We ran r2SCAN+rVV10 on trigonal BiNb$_{18}$Sb$_{10}$Te$_{31}$ (P3m1) and found that its ρ$_{calc}$ is 8.12 g/cc, its formation energy with respect to competing phases is 12 meV per atom, its cohesive energy is 4.32 eV per atom and its density of states at the Fermi energy is 0.12 per eV per atom.
When cubic K$_2$Sn$_2$O$_3$ is calculated with r2SCAN+rVV10, the ρ$_{calc}$ is 4.26 g/cc, the formation energy with respect to competing phases is -50 meV per atom and the cohesive energy is 4.11 eV per atom. Measurements on K2Sn2O3 (rhombohedral, R-3m) find a density of 3.98 g/cm³.
When triclinic Nd$_3$Cu$_2$Sc(SO$_4$)$_4$(TeO$_3$)$_4$ (P1) is calculated with r2SCAN+U, the ρ$_{calc}$ is 4.86 g/cc and the formation energy with respect to competing phases is 10 meV per atom.
When monoclinic Li$_2$VF$_6$ (P2/m) is calculated with r²SCAN, the ρ$_{calc}$ is 3.01 g/cc, the formation energy with respect to competing phases is 37 meV per atom and the cohesive energy is 4.63 eV per atom.